{"compound": "Pd2PtZn", "space_group": "P4/mmm", "method": "r²SCAN", "ε″ (interband, 3 eV)": 11, "ε″ (interband, 5 eV)": 5.4}
{"compound": "InIrRuSc", "space_group": "Pmmm", "method": "r²SCAN", "ε″ (interband, 0.5 eV)": 35, "ε″ (interband, 0.75 eV)": 20, "ε″ (interband, 1 eV)": 14, "ε″ (interband, 1.25 eV)": 13, "ε″ (interband, 1.5 eV)": 13, "ε″ (interband, 2 eV)": 18}
{"compound": "Cd2OSe", "space_group": "Cmc21", "method": "r²SCAN", "ε″ (interband, 3 eV)": 2.6, "ε″ (interband, 5 eV)": 5.6}
{"compound": "Zr2Zn16Al", "space_group": "R3m", "method": "r²SCAN", "ε″ (interband, 3 eV)": 32, "ε″ (interband, 5 eV)": 6.6}